First-principles data

crystal, case, functional, remark, result
clean (111) surface of Cu2O, "C atom (bonded to 2 H and 2 C; one of 2 alike) of intact adsorbed Ru(EtCp)2, 0.81 nm⁻² coverage", PBEsol ΔSCF on r2SCAN+rVV10 geometries, "not checked against measurements; another termination may be more stable; the surface is metastable, as it has a lower form", core-level C 1s binding-energy shift (relative to C bonded to 2 H and 2 C in gaseous Ru(EtCp)2) -0.27 eV
bare α-quartz SiO2(0001) surface closed by Si–O–Si bridges, "C atom (bonded to 3 H and Al; one of 2 alike) of intact adsorbed AlMe2Cl, 0.70 nm⁻² coverage", HSE06 ΔSCF on r2SCAN+rVV10 geometries, not checked against measurements, core-level C 1s binding-energy shift (relative to C bonded to 3 H and Al in gaseous AlMe2Cl) -1.44 eV
0.25 ML O(hcp)/Ru(0001)-(2×2), "C atom (in C6H18HfN3; bonded to 3 H and N; one of 6 alike) of the adsorbed product of the step Hf(NMe2)4 → Hf(NMe2)3* + NMe2*, 0.99 nm⁻² coverage", PBEsol ΔSCF on r2SCAN+rVV10 geometries, not checked against measurements; the product may have lower forms, "core-level C 1s binding-energy shift (relative to C bonded to 3 H and N in gaseous Hf(NMe2)4, a mean over 8 such atoms, after adding the adsorbate-free surface's work function) -0.45 eV"
"hydroxylated monoclinic HfO2(-111), with 2.3 terminal OH, 2.3 bridging OH and 2.3 H2O per nm²", "C atom (in C2H6Al; bonded to 3 H and Al; C-Al 1.96 Å) of the adsorbed product of the step O-H* + AlMe3 → O-AlMe2* + CH4, coverage 0.76 per nm²", r2SCAN ΔSCF on r2SCAN+rVV10 geometries, not checked against measurements; the product may have lower forms, core-level C 1s binding-energy shift (relative to C bonded to 3 H and Al in gaseous AlMe3) -1.41 eV; initial-state part of the C 1s shift (relative to C bonded to 3 H and Al in gaseous AlMe3) -0.60 eV; final-state (screening) part of the C 1s shift (relative to C bonded to 3 H and Al in gaseous AlMe3) -0.81 eV